DFT results

| compound | symmetry | case | functional | remark | effective mass of electrons [m_0] | lab value |
|---|---|---|---|---|---|---|
| delafossite TaAgN2 | R-3m, #166 | (11-20)-plane biaxial strain: +1%, cell clamped out of plane | GGA-PBE | doubtful | 0.35 | - |
| PbCdSSe | R3m, #160 | - | GGA-PBEsol | - | 0.21 | - |
| Al3GaIn2N6 | Cm, #8 | strained +3% in shear between [100] and [010] | GGA-PBEsol | - | 0.20 | - |
| AlIn2Sc2N5 | Imm2, #44 | - | DFT-LDA | doubtful | 0.18 | - |
| CrSi2 | P6422 | +1.2% uniaxial strain along [0001] | r²SCAN | - | 0.89 | unstrained CrSi2 (C40, P6222): electron mass = 20.2 m_e (density-of-states) |
| ZnCdSSe | Pmm2, #25 | at 1 GPa | GGA-PBE | - | 0.11 | - |
| B3N2P | Cm, #8 | +2.4% axial strain in the [010] direction | GGA-PBEsol | - | 0.47 | - |
| Al4PAs2Sb | Cm, #8 | - | rSCAN | doubtful | 0.33 | - |
| Cu2AlGaS4 | I-4 | -2% biaxial strain in the (001) plane | DFT-LDA | - | 0.16 | - |
| In8HfSiO16 | P-1 | at 6 GPa | TPSS | - | 0.24 | - |
| Sc5Ga2N7 | R-3m | +1.5% biaxial strain in the (0001) plane | GGA-PBE | - | 0.40 | - |
| Ga2PAs | Cmm2, #35 | -3% axial strain in the [100] direction | DFT-LDA | doubtful | 0.16 | - |